first transition state of Ga-N bond breaking in the aqueous etching of GaN by HF (modeled with the Ga(OH)2(H2O)-NHGa(OH)2(H2O) cluster), 3 further explicit waters, etchant at 1 mol/L, a path on which the metal first binds the new group; at this point: Ga-F forms by ωB97M-V/SMD//B3LYP-D4 => Ga-N Wiberg bond order (bond to the leaving group) 0.54, IAO partial charge of the central Ga 1.34 e, q_IAO(leaving N) -0.95 e, Ga-F WBO (bond being formed) 0.16
TS2 for Ga–N cleavage in GaCl2(H2O)-NHGa(OH)2(H2O) (GaN cluster model) by HF + H3O⁺ in water, 3 further explicit waters, etchant at 1 mol/L, its parts already together, a path on which the metal first binds the new group; at this point: Ga-N breaks by ωB97M-V/SMD//B3LYP-D4 => Ga-N Wiberg bond order (bond to the leaving group) 0.07, IAO partial charge of the central Ga 1.09 e, q_IAO(leaving N) -0.98 e